At the vdW-DF3-opt1 level, a (001) film of Cu3Sn (about 10 Å thick) shows a DOS within ~0.2 eV of E_F of 0.385 states/eV per atom.